First-principles data

Q: What does r2SCAN ΔSCF on r2SCAN+rVV10 geometries give for a surface Zn atom (bonded to 3 F and O, and to O of the adsorbate; 1.3 Å below the adsorbate-free surface's top heavy atom) beside intact adsorbed acetic acid on wurtzite ZnO(10-10) fluorinated to 11.9 F/nm² (adsorption density 0.75 nm⁻²) (remark: its lab check passed, but had no case like this; the surface is metastable, as it has a lower form; its calibration, in a metal, may not carry over)?
A: The Zn 2p3/2 core-level binding energy (CLBE, from the surface's pre-adsorption vacuum level, aligned to one measured peak) is 1028.39 eV.